Computed values

At the HSE level, a pair made of a Zr atom occupying a Hf lattice site and the Cu interstitial in monoclinic HfO$_2$ [P2$_1$/c] (charge 0, spin 1/2, about C1 symmetry, nucleus: Hf with 7 O at 2.04 to 2.28 Å, 3.45 Å from the atom with the most spin) (remark: this charge is never the stable one) shows a Voronoi atomic spin population ρ of 0.017 electrons, a PAW-sphere s spin population of the atom of 0.001 electrons, a PAW-sphere p spin population of the atom of 0.001 electrons and a d-projected spin magnetization within the atom's PAW sphere of 0.016 electrons. According to r2SCAN on HSE06 geometries, a Mo atom occupying a Si lattice site in 3C-SiC [F$\bar{4}$3m] (3C polytype, charge 0, spin 1, about Td symmetry, nucleus: C with 4 Si at 1.89 Å, 3.62 Å from the atom with the most spin, mean of 12 alike) has a Voronoi atomic spin population ρ of 0.001 electrons. At the PBEsol on HSE06 geometries level, a pair made of substitutional Zn and the Co interstitial in Si (charge -1, spin 1, about C3v symmetry, nucleus: Si with 4 Si at 2.35 to 2.36 Å, 4.53 Å from the atom with the most spin, mean of 3 alike) shows a Voronoi atomic spin population ρ of 0.005 electrons. At the PBEsol on HSE06 geometries level, W on Hf's site next to a vacancy of O in HfZrO4 [Pc] (polar orthorhombic phase, Hf and Zr in alternate (001) planes, charge -1, spin 1/2, on the O site with 1 Hf and 2 Zr at a mean 2.11 Å, about C1 symmetry, nucleus: Zr with 6 O at 2.02 to 2.27 Å, 3.1 Å from the atom with the most spin) (remark: this charge is never the stable one; the ground state is unsure) shows a Voronoi atomic spin population ρ of 0.020 electrons. According to HSE, an Ir atom occupying a Ga lattice site in beta-Ga$_2$O$_3$ (charge +2, spin 1, on the Ga site with 6 O at a mean 2.00 Å, about Cs symmetry, nucleus: Ir with 6 O at 1.91 to 2.01 Å, part of the defect and with the most spin) has a Voronoi atomic spin population ρ of 1.202 electrons, a PAW-sphere s spin population of the atom of 0.070 electrons, a PAW-sphere p spin population of the atom of 0.007 electrons and a d-projected spin magnetization within the atom's PAW sphere of 1.218 electrons. According to PBEsol on HSE06 geometries, a pair made of a B atom occupying a Si lattice site and a F atom occupying an O lattice site in HfSiO$_4$ [I4$_1$/amd] (charge +1, spin 1/2, about Cs symmetry, nucleus: Si with 4 O at 1.62 to 1.63 Å, 3.2 Å from the atom with the most spin) has a Voronoi atomic spin population ρ of -0.001 electrons. According to r2SCAN on HSE06 geometries, a pair made of a Hf atom occupying a La lattice site and a vacancy on the O sublattice in A-La$_2$O$_3$ (charge 0, spin 1/2, on the O site with 4 La at a mean 2.39 Å, about Cs symmetry, nucleus: La with 7 O at 2.37 to 2.88 Å, 3.75 Å from the atom with the most spin, mean of 2 alike) (remark: this charge is never the stable one) has a Voronoi atomic spin population ρ of 0.040 electrons. According to HSE, an Ir atom occupying a Zr lattice site in monoclinic ZrO$_2$ (charge +2, spin 3/2, about C1 symmetry, nucleus: Zr with 7 O at 2.03 to 2.42 Å, 3.4 Å from the atom with the most spin) has a Voronoi atomic spin population ρ of 0.004 electrons, a PAW-sphere s spin population of the atom of 0.002 electrons, a PAW-sphere p spin population of the atom of 0.001 electrons and a d-projected spin magnetization within the atom's PAW sphere of 0.001 electrons. At the DD-PBE0 on HSE06 geometries level, a Sc atom occupying a Sn lattice site in rutile SnO$_2$ (charge +1, spin 1, about C2v symmetry, nucleus: Sn with 6 O at 2.04 to 2.09 Å, 4.81 Å from the atom with the most spin, mean of 4 alike) shows a Voronoi atomic spin population ρ of 0.000 electrons. At the r2SCAN on HSE06 geometries level, a pair made of a N atom occupying a P lattice site and a Si atom occupying a Ga lattice site in GaP (charge 0, spin 1/2, about Cs symmetry, nucleus: Ga with 1 N at 2.12 Å and 3 P at 2.39 to 2.41 Å, 3.29 Å from the atom with the most spin) (remark: probably depends on the cell's size) shows a Voronoi atomic spin population ρ of 0.050 electrons. According to PBEsol on HSE06 geometries, the Ti interstitial in GaAs (charge +1, spin 3/2, about Td symmetry, nucleus: Ga with 4 As at 2.45 to 2.46 Å, 4.71 Å from the atom with the most spin, mean of 12 alike) has a Voronoi atomic spin population ρ of 0.010 electrons. At the DD-PBE0 on HSE06 geometries level, In on the P site in InP (charge 0, spin 1, about C3v symmetry, nucleus: P with 4 In at 2.55 to 2.56 Å, 8.37 Å from the atom with the most spin, mean of 6 alike) shows a Voronoi atomic spin population ρ of 0.018 electrons. At the HSE level, the Ir interstitial in beta-Si$_3$N$_4$ (charge 0, spin 1/2, about C1 symmetry, nucleus: Ir with 3 N at 2.23 to 2.43 Å and 1 Si at 2.34 Å, part of the defect and with the most spin) shows a Voronoi atomic spin population ρ of 0.801 electrons, a PAW-sphere s spin population of the atom of 0.148 electrons, a PAW-sphere p spin population of the atom of 0.004 electrons and a d-projected spin magnetization within the atom's PAW sphere of 0.714 electrons. At the HSE level, Mg on Si's site next to Sn on Si's site in α-quartz SiO2 [P3221] (charge -1, spin 1/2, about C1 symmetry, nucleus: Si with 4 O at 1.61 to 1.62 Å, 5.42 Å from the atom with the most spin) (remark: HSE06, which gave the structure, may spread the hole too far) shows a Voronoi atomic spin population ρ of 0.000 electrons. According to DD-PBE0 on HSE06 geometries, substitutional Mg in Ge (at the measured lattice, charge -1, spin 1/2, about Cs symmetry, nucleus: Ge with 4 Ge at 2.45 Å, 3.89 Å from the atom with the most spin) (remark: not fully relaxed; probably depends on the cell's size; sensitive to the k-mesh) has a Voronoi atomic spin population ρ of 0.024 electrons. At the HSE level, a pair made of a Mg atom occupying an Al lattice site and the Cu interstitial in corundum (Al$_2$O$_3$) (charge +1, spin 1/2, about C1 symmetry, nucleus: Cu with 6 O at 1.94 to 2.09 Å, 1 Mg at 2.20 Å and 1 Al at 2.26 Å, part of the defect and with the most spin) shows a Voronoi atomic spin population ρ of 0.704 electrons, a PAW-sphere s spin population of the atom of 0.003 electrons, a PAW-sphere p spin population of the atom of -0.005 electrons and a d-projected spin magnetization within the atom's PAW sphere of 0.712 electrons.